First-principles data

Within SCAN, Ni7Si4 [P-6m2] (+3% biaxial strain in the (0001) plane, other dimensions held) is found to have a density of states within about 0.4 eV of the Fermi energy of 0.504 states/eV per atom.
Within PBE, monoclinic Ta2WC3 [C2/m] (10 GPa) is found to have a density of states within about 0.4 eV of the Fermi energy of 0.346 states/eV per atom.
orthorhombic RhIrO4 [Pmn2_1] was studied in r2SCAN, where its density of states within about 0.4 eV of the Fermi energy equals 0.496 states/eV per atom.
monoclinic NbPt3S6Se2 [P2/m] (6 GPa) was studied in PBE+D3(BJ) (remark: doubtful), where its density of states within about 0.4 eV of the Fermi energy equals 0.370 states/eV per atom.